compound	symmetry	case	theory	remark	result
fluorite-type PtSn₂	-	substitutional Nb impurity at the Pt site (Nb_Pt), 1/8 substitution	HISS	-	near-Fermi-level density of states (DOS, window half-width ≈ 0.4 eV) 0.325 states/eV per atom
chalcopyrite CuAlTe₂	-	substitutional Ge impurity at the Al site (Ge_Al), 1/8 substitution	PET-OMAD-S (machine-learned potential)	-	ΔE_sub 1.33 eV
CdInSbSe	-	(11-20) film, roughly 9 angstroms thick, using the ordered phase's crystallographic axes	HISS+SOC	-	computed Eg 1.93 eV
VSnS₄ (001)	P2₁/c, No. 14	6.2 Å thick layer	GGA-PBEsol	-	EA 4.68 eV
CsCu2Cl2I	P21/m	(100) surface, 21.2 Å film	HSE12s	doubtful: it includes the strain energy of another functional's geometry	surface formation energy 0.11 J/m2
Zr₂Ti₂VN₅	R3̄m, No. 166	neutral missing Ti atom (Va_Ti), 40-atom simulation cell, with respect to the elemental phases	SG4	doubtful: it includes the strain energy of another functional's geometry	E_f 3.83 eV
PtAgCuAl3	Pmm2	Mn substituting for Cu, 1 in 4	GGA-PBEsol	-	near-Fermi-level density of states (DOS, window half-width ≈ 0.4 eV) 0.450 states/eV per atom; near-EF spin polarization -11.77 %; total spin moment per cell 2.328 μB; highest spin magnetic moment among all atomic sites 2.527 μB
thortveitite-type Sc2Si2O7	-	sodium substitutional on scandium, on 1 of 6 sublattice sites	HSE	doubtful: it includes the strain energy of another functional's geometry	ΔE_sub 10.54 eV